At the PBEsol level, vanadia (Cmmm, no. 65) (on the lattice of Ta2O5) (remark: doubtful) shows a mean distance to the closest neighbouring atom of 1.902 Å.
At the PBE level, Al2Mg3N4 (C2/c, no. 15) (+3% uniaxial strain along [001], other dimensions held) shows a mean distance to the closest neighbouring atom of 2.008 Å, a shortest bond length from Al to its first coordination sphere of 1.902 Å and a d_max from Al to its first coordination shell of 1.954 Å.